Calculated properties

formula	symmetry	functional	remark	formation enthalpy [eV atom⁻¹]
W3NbC4	P-6m2	mBEEF	doubtful: it includes the strain energy of another functional's geometry	-0.1
CuHg2AlSe4	No. 121	DFT (LDA)	doubtful: it includes the strain energy of another functional's geometry	-0.4
ScPdZnSn	No. 216	optB86b-vdW	-	-0.6
MoRuNiAl	No. 216	DFT-r2SCAN	-	-0.2
NiCu3Ag2	No. 164	OFR2	-	0.1
CaCuSi3	No. 107	MS0	doubtful: it includes the strain energy of another functional's geometry	-0.1
ReFePt	No. 156	DFT-PBEsol	not the ground state	0.0
TaCu2Al	No. 123	r²SCAN+rVV10	-	-0.1
TiAgBr6	P-1	mBEEF	doubtful: it includes the strain energy of another functional's geometry	-0.9
La2HfZrGe2	No. 71	DFT-PBEsol	-	-0.7
LuAl	No. 221	DFT (LDA)	-	-0.4
GaAl3P3Sb	No. 160	PET-OMat-S (machine-learned potential)	-	-0.4